Calculated properties

Task: estimate the r2SCAN meta-GGA result for C40 niobium disilicide in P6_222.
Answer: phonon-limited resistivity at 300 K along the most conductive direction (r2SCAN) 21.36 μΩ-cm, resistivity anisotropy ρ_max/ρ_min (r2SCAN) 1.86, phonon contribution to the resistivity at 77 K (Ziman formula, r2SCAN meta-GGA) 2.49 μΩ-cm, r2SCAN relative temperature coefficient of the electron-phonon resistivity, d(ln ρ)/dT, at 300 K 0.411 % per K, r2SCAN Drude scattering time τ at 300 K 13.2 fs and plasma energy ħω_p (r2SCAN) 3.47 eV
As measured, NbSi2 (P6222) has a plasma energy of 2.3 eV (optical).

Task: estimate the HSE06 hybrid DFT result for GeSi2Se6 in Fdd2.
Answer: calculated VBM–CBM gap 2.78 eV